r2SCAN meta-GGA run on 4H-CSi, substitutional manganese impurity at the carbon site, 4H polytype, quasi-cubic (k) C site, charge +1, 2 unpaired electrons, Mn relaxed off the site, like an interstitial beside a vacancy finished: d(Mn–Si) for the 3 closest Si neighboring Mn or its starting site = 2.14 angstrom, longitudinal force constant between Mn and each of the 3 nearest Si atoms neighboring it or its starting site = 14.9 eV/Å², d(Mn–C) for the nearest C atom among the neighbours of Mn and of its original site = 2.29 angstrom, Mn–C stretching force constant for the nearest C among the neighbors of Mn and of its initial site = 2.7 eV/Å², manganese–carbon separation (2nd–3rd closest C atoms neighbouring Mn or its initial position) = 2.32 angstrom, Mn–C stretching force constant for the 2nd to 3rd nearest C atoms among the neighbors of Mn and of its initial site = 2.1 eV/Å²